Simulation summary

Q: What does PBEsol give for MoAg (Cmmm) ([010], [100] shear strain component = +1.5%)?
A: The mean nearest-neighbour distance is 2.612 Å, the minimum first-shell distance around Mo is 2.612 Å and the maximum first-shell Mo–neighbour separation r_max is 3.346 Å.

Q: What does r2SCAN give for Sr2CrGeO6 (Fm-3m) (on the lattice of Sr2CrSnO6)?
A: The mean nearest-neighbour distance is 2.124 Å and the mean Ge-site bond distance (CN = 6) is 1.951 Å.

Q: What does r2SCAN give for ordered Ta0.5Nb0.5O2 (P21/c) (ε_biax = -1.5% in the (010) plane, all other strains zero)?
A: The mean nearest-neighbour distance is 1.982 Å, the minimum first-shell distance around O is 1.980 Å and the maximum first-shell O–neighbour separation r_max is 2.079 Å.

Q: What does PBEsol give for HoSb (Fm-3m) (keeping the HoBi lattice)?
A: The mean nearest-neighbour distance is 3.132 Å and the mean Sb-site bond distance (CN = 6) is 3.132 Å.

Q: What does PBE give for a sheet of MnI2?
A: The mean nearest-neighbour distance is 2.917 Å, the thickness excluding van der Waals radii is 3.305 Å, the a is 4.163 Å and the mean Mn-site bond distance (CN = 6) is 2.917 Å.

Q: What does r2SCAN give for Li2CdSnS4 (Pmn21) (+3% biaxial strain in the (010) plane, other dimensions held)?
A: The mean nearest-neighbour distance is 2.455 Å, the minimum first-shell distance around Li is 2.483 Å and the maximum first-shell Li–neighbour separation r_max is 2.530 Å.

Task: estimate the PBE result for Ni2Cu3Al5 (P4/mmm) ([001], [100] shear strain component = +4.5%).
Answer: mean nearest-neighbour distance 2.500 Å, minimum first-shell distance around Al 2.469 Å and maximum first-shell Al–neighbour separation r_max 3.082 Å

Task: estimate the PBE result for ordered Sc0.5Al0.5N (P-4m2) (keeping the GaAlN2 lattice).
Answer: mean nearest-neighbour distance 1.905 Å and mean Sc-site bond distance (CN = 4) 2.013 Å

Q: What does PBE give for rhombohedral Bi (R-3m) (+3% shear strain between [0001] and [11-20])?
A: The mean nearest-neighbour distance is 3.090 Å, the minimum first-shell distance around Bi is 3.090 Å and the maximum first-shell Bi–neighbour separation r_max is 3.132 Å.

Q: What does rev-vdW-DF2 give for Sc2Ge2Te5 (P-3m1) (+1% axial strain along [11-20] at fixed cross-section)?
A: The mean nearest-neighbour distance is 2.919 Å, the minimum first-shell distance around Te is 2.844 Å and the maximum first-shell Te–neighbour separation r_max is 3.078 Å.

Task: estimate the PBEsol result for ScN (P63mc) (keeping the InN lattice).
Answer: mean nearest-neighbour distance 2.146 Å and mean Sc-site bond distance (CN = 4) 2.159 Å

Q: What does PBE give for TiMo3Ru4 (Cmmm) (keeping the TiNb3Ru4 lattice)?
A: The mean nearest-neighbour distance is 2.647 Å and the mean Mo-site bond distance (CN = 14) is 2.928 Å.

Task: estimate the r2SCAN result for α-Ga4GeO8 ([010], [001] shear strain component = +2.25%).
Answer: mean nearest-neighbour distance 1.853 Å, minimum first-shell distance around O 1.824 Å and maximum first-shell O–neighbour separation r_max 2.080 Å

Q: What does PBEsol give for ZrTaTi2Si4 (Cmmm) (ε_biax = -2.25% in the (001) plane, all other strains zero)?
A: The mean nearest-neighbour distance is 2.590 Å, the minimum first-shell distance around Ta is 2.562 Å and the maximum first-shell Ta–neighbour separation r_max is 2.826 Å.

Task: estimate the PBE result for LuYAl2O6 (P-3m1) (keeping the TiYAl2O6 lattice).
Answer: mean nearest-neighbour distance 1.921 Å and mean Lu-site bond distance (CN = 6) 2.178 Å

Task: estimate the r2SCAN result for MgSiAs2O8 (Amm2) (keeping the MgSiP2O8 lattice).
Answer: mean nearest-neighbour distance 1.694 Å and mean As-site bond distance (CN = 4) 1.679 Å